Simulation summary

formula  system  functional  remark  E_removal (easiest site found, any ligands from the surface) [eV]
clean Mo(110) surface after uptake of 21.5 F atoms/nm²  removal of one surface atom as MoF5(g), 0.84 nm² supercell  rev-vdW-DF2//r²SCAN+rVV10  not checked against measurements; a rebuilt layer, which a real surface needn't reach; an upper bound  0.77
initially bare α-quartz SiO2(0001), closed by siloxane bridges, after adsorbing 3.5 HBr per nm²  removal of one surface atom as H2O(g), 1.44 nm² cell  HSE06//r²SCAN+rVV10  not checked against measurements; a rebuilt layer, which a real surface needn't reach; an upper bound  1.25